Calculations on gaseous OsO2F (name: fluorodioxoosmium) with ωB97X-D3(BJ) yield a Hirshfeld charge on the Os atom of 0.65 e, a Hirshfeld charge on each O atom of -0.23 e, a Hirshfeld charge on the F atom of -0.19 e, a Hirshfeld spin population on the Os atom of 0.70, a Hirshfeld spin population on each O atom of 0.10 and a Hirshfeld spin population on the F atom of 0.10. Calculations on gaseous OsBr3⁻ (quintet, anion of: osmium tribromide) with ωB97X-D3(BJ) yield a Hirshfeld charge on the Os atom of 0.05 e, a Hirshfeld charge on each Br atom of -0.35 e, a Hirshfeld spin population on the Os atom of 3.21 and a Hirshfeld spin population on each Br atom of 0.27. Calculations on gaseous OsOCl⁺ (triplet, cation of: chlorooxoosmium) with ωB97X-D3(BJ) (remark: a ground state's spin is unsure) yield a Hirshfeld charge on the Os atom of 0.89 e, a Hirshfeld charge on the O atom of -0.03 e, a Hirshfeld charge on the Cl atom of 0.15 e, a Hirshfeld spin population on the Os atom of 1.75, a Hirshfeld spin population on the O atom of 0.12 and a Hirshfeld spin population on the Cl atom of 0.13.